Compound	System	Theory	Remark	Result
BiSbSTe$_2$	two-dimensional (2D) nanosheet	HSE06@PBE	doubtful	IP 5.21 eV
cubic cadmium difluoride	+0.8% equibiaxial strain in (111)	PET-OMat-S+D3(BJ) (machine-learned potential)	-	strain-induced change in total energy 0.462 meV per atom; average in-plane stress (σ$_{xx}$ + σ$_{yy}$)/2 (tensile > 0) 0.674 GPa